Simulation summary

r2SCAN+rVV10 gives Sn5Se4 in P21/c a rigidity modulus of 10.7 GPa, a modulus of elasticity of 28.5 GPa, a negative ratio of transverse to axial strain of 0.33, a mass density of 5.82 g/cc, a bulk modulus of 26.2 GPa and a universal elastic anisotropy (AU) of 3.0.
r2SCAN+U gives La2MnSbO7 in Imma an effective hole mass along the crystallographic c axis of 0.77 m₀, an effective hole mass parallel to a of 5.4 m₀ and a mh* along b of 5.5 m₀.
r2SCAN gives Y2RuZn in P4/mmm a Bader partial charge averaged over Y sites of 1.51 e, a Bader partial charge averaged over Ru sites of -1.86 e and a Bader partial charge averaged over Zn sites of -1.16 e.
r2SCAN+U+rVV10 shifted to the HSE06 gap gives Na6NiBr6Cl2 in Fm-3m a direct absorption edge (α = 10 μm⁻¹) of 4.36 eV, a direct absorption coefficient at 589 nm of 0.00 per μm and an ideal solar cell efficiency for a 0.5 μm thick absorber with direct absorption only of 0.0 %.
r2SCAN gives ScTa2Ru3 in P4/mmm an interband part of Im ε(ω) at a photon energy of 3 eV of 23 and an interband part of Im ε(ω) at a photon energy of 5 eV of 16.
r2SCAN predicts that Ta4Cu2N in Fd-3m has a volume-normalised absorption cross-section of a small spherical particle in water over 400–700 nm of 13 μm²/μm³ and a volume-normalised absorption cross-section of a small spherical particle in water over 700–1350 nm of 3.8 μm²/μm³.
r2SCAN predicts that Co3NiPt4 in I4/mmm has a spectral reflectance R(λ) at 450 nm of 65 %, a spectral reflectance R(λ) at 550 nm of 64 %, a spectral reflectance R(λ) at 633 nm of 66 % and a spectral reflectance R(λ) at 650 nm of 65 %.
r2SCAN+U predicts that Rb2Cu3FeF12 in P1 has an average volume per atom of 15 Å³/atom.
r2SCAN gives LaY2Rh3 in P-3m1 an interband part of Im ε(ω) at a photon energy of 3 eV of 11 and an interband part of Im ε(ω) at a photon energy of 5 eV of 8.2.
r2SCAN predicts that Ac2(CN2)Se2 in C2/m has an E_above_hull of 0.0 meV per atom, a cohesive energy (E_coh) of 5.82 eV/atom, a mass density of 6.53 g/cc and a formation energy E_f calculated with spin–orbit coupling (SOC) of -1.629 eV/atom.
HSE06 predicts that CaMnHf2N4 in Cmcm has a calculated minimum vertical gap between the valence and conduction bands of 0.93 eV.
r2SCAN predicts that Pd7Bi2 in P42/mnm has a real part ε1 of the complex permittivity for 633 nm light of -7.6 and an imaginary permittivity ε″ at 633 nm of 21.
r2SCAN predicts that Ba2Sr3In5Sn in P-6m2 has a N_5d(EF) of Ba in states/(eV·Ba atom) of 0.20, a N_4d(EF) of Sr in states/(eV·Sr atom) of 0.31, a N_5s(EF) of In in states/(eV·In atom) of 0.019, a N_5p(EF) of In in states/(eV·In atom) of 0.29, a N_5s(EF) of Sn in states/(eV·Sn atom) of 0.008 and a N_5p(EF) of Sn in states/(eV·Sn atom) of 0.31.
r2SCAN+rVV10 shifted to the HSE06 gap predicts that Tl3LaPu2Se6 in C2/m has a refractive index approximately perpendicular to (001) at a wavelength of 589 nm of 2.75, an index of refraction at 9° to the a-axis for a wavelength of 589 nm of 2.83 and a refractive index for 589 nm light polarised parallel to the b-axis of 2.91.
r2SCAN gives Sr2ZnTeO6 in C2/m a mass density of 6.13 g/cc.
r2SCAN gives BaAuIn2Sn in Imm2 an interband part of Im ε(ω) at a photon energy of 0.5 eV of 73, an interband part of Im ε(ω) at a photon energy of 0.75 eV of 39, an interband part of Im ε(ω) at a photon energy of 1 eV of 27, an interband part of Im ε(ω) at a photon energy of 1.25 eV of 27, an interband part of Im ε(ω) at a photon energy of 1.5 eV of 20 and an interband part of Im ε(ω) at a photon energy of 2 eV of 17.